{"compound": "orthorhombic TaTi3C4", "space_group": "Cmmm", "system": "hafnium-on-titanium substitution (site 1 of 2), 1/12 substitution", "method": "hybrid DFT (HSE06)", "remark": "doubtful: it includes the strain energy of another functional's geometry", "substitution energy [eV]": 0.37}
{"compound": "monoclinic Cu3Pd5Sn3", "space_group": "Cm", "method": "DFT (r2SCAN)", "remark": "doubtful: the cell and its end members may not have kept one structure", "ΔH_mix relative to Pd8Sn3 (C2/m) and Cu8Sn3 (C2/m) [meV per atom]": -45.76}
{"compound": "triclinic V2Pd8As", "space_group": "P-1", "system": "gold-on-palladium substitution (next to 1 As), 1/24 substitution", "method": "DFT (r2SCAN)", "electronic density of states near the Fermi level (within about 0.4 eV) [states/eV per atom]": 0.717}
{"compound": "cubic MgZrRuRh", "space_group": "F-43m", "method": "HSE03", "computed band-gap energy [eV]": 0.00}
{"compound": "tetragonal CaLaCo4Ge4", "space_group": "P4/mmm", "system": "yttrium-on-lanthanum substitution, 1/4 substitution", "method": "DFT-PBEsol", "electronic density of states near the Fermi level (within about 0.4 eV) [states/eV per atom]": 0.700}
{"compound": "MnNi2Al4", "space_group": "R-3m", "system": "Cu substituting for Ni, 1 in 8", "method": "MACE-MPA-0 (machine-learned potential)", "substitution energy [eV]": 0.80}
{"compound": "hexagonal BaSi2", "space_group": "P6/mmm", "system": "cesium-on-barium substitution, 1/12 substitution", "method": "DFT (r2SCAN)", "substitution energy [eV]": 1.91}
{"compound": "cubic ScMnFe4", "space_group": "F-43m", "method": "hybrid DFT (HSE06)", "electronic density of states near the Fermi level (within about 0.4 eV) [states/eV per atom]": 0.635, "spin polarization near EF [%]": -65.51, "highest spin magnetic moment among all atomic sites [Bohr magnetons]": 4.061}
{"compound": "trigonal Fr4K2ICl5", "space_group": "P-3m1", "method": "DFT (r2SCAN)", "ρ [g/cm³]": 4.125, "nearest-neighbor distance averaged over all atoms [angstrom]": 3.456, "a-axis length [angstrom]": 4.917, "length of lattice vector c [angstrom]": 24.50, "mean I–neighbor distance (6 nearest neighbors) [angstrom]": 3.518, "mean Cl–neighbor distance (6 nearest neighbors) [angstrom]": 3.497}
{"compound": "monoclinic Ca2MnSbO6", "space_group": "C2/m", "system": "neutral antisite manganese on the calcium sublattice, 40 atoms per supercell, pure elements as reference", "method": "DFT (LDA)", "remark": "not the ground state; doubtful: it includes the strain energy of another functional's geometry", "E_f [eV]": 4.53}
{"compound": "rhombohedral MgS2", "space_group": "R-3m", "system": "(11-20) surface, t_film = 5.9 Å", "method": "HSE06@PBE", "computed band-gap energy [eV]": 2.10}
{"compound": "SnC2Si5", "space_group": "P-42m", "method": "PET-OMAD-S (machine-learned potential)", "remark": "doubtful: it relaxed to a cell whose proportions differ from the given one's by over 8%", "largest normal-mode wavenumber at the simulation cell's Brillouin-zone center [1/cm]": 864.0}
{"compound": "Tl2PdCl3Br", "space_group": "Amm2", "system": "Te substituting for Br, 1 in 4", "method": "DFT (r2SCAN)", "total spin moment ms of the cell [Bohr magnetons]": 1, "highest spin magnetic moment among all atomic sites [Bohr magnetons]": 0.367}
{"compound": "Fe3Al", "space_group": "Fm-3m", "method": "PBEsol+DMFT", "largest screened d-shell local moment in the paramagnetic phase [Bohr magnetons]": 2.211, "largest instantaneous d-shell magnetic moment [Bohr magnetons]": 2.539}
{"compound": "orthorhombic Ba2Pd4As3Bi", "space_group": "C222", "system": "copper-on-palladium substitution (site 2 of 3), 1/12 substitution", "method": "hybrid DFT (HSE06)", "electronic density of states near the Fermi level (within about 0.4 eV) [states/eV per atom]": 0.415}
{"compound": "orthorhombic Y3Co", "space_group": "Pnma", "system": "(001) surface, t_film = 6.2 Å", "method": "MACE-MPA-0 (machine-learned potential)", "surface energy σ [J/m^2]": 0.91}